Calculated properties

compound, space group, case, theory, remark, result
Au2Cr, I4/mmm, -, r2SCAN+SOC, -, net magnetic moment μ 0.0 μ_B/atom
YCr2Ga2, I4/mmm, -, PBEsol, -, ΔEf -0.2 eV atom⁻¹
In2V3, R-3m, at a pressure of 2 GPa, r²SCAN, -, unit-cell edge length a 4.517 Å; cell length c 13.66 Å; mass density 7.892 g/cm3; average nearest-neighbour interatomic distance 2.624 Å; average of the 14 shortest interatomic distances from the V site 2.942 Å
C14H18Ag2Cl4N2, C2/m, -, r2SCAN+D3(BJ), -, unit-cell edge length a 17.68 Å; length of lattice vector b 6.612 Å; cell length c 8.002 Å; mass density 2.148 g/cm3; average nearest-neighbour interatomic distance 1.305 Å; conventional unit cell angle β 109.0 degrees
Li7Co, Fm-3m, -, HSE06, not the ground state; doubtful, volume 18 Å³ per atom
ordered Hg0.2Zn0.8S0.4Se0.6, R3m, -, HSE06, -, computed band gap 1.8 eV
Co3CdRb4F12, P1, -, PBE+U, -, "computed E_CBM − E_VBM over the mesh k-points only (may exceed the true Eg, taken as 0 if below 0.1 eV) 3.18 eV"
Ga2PdHf6, P-62m, -, MS2, doubtful: it includes the strain energy of another functional's geometry, ΔEf -0.4 eV atom⁻¹
Hf3SSe3Te2, Cm, uniaxial [010] strain of -1.5%, rev-vdW-DF2, -, mean density of states in a window of roughly ±0.2 eV centred on EF 0.157 states/eV per atom; E_strain 1.637 meV/atom; stress along the uniaxial loading direction (positive for tension) -1.228 GPa
Ga2Se2Te, I41md, -, PBEsol, -, average electron effective mass 0.35 m_e
C12H8AuN5O3, C2, "+1.5% biaxial strain in (001), no Poisson relaxation", r2SCANh, -, computed Eg (direct) 2.261 eV
Ruddlesden-Popper strontium orthostannate, I4/mmm, at a pressure of 1.5 GPa, PBEsol, -, harmonic mean of the directional hole effective masses 1.302 m_e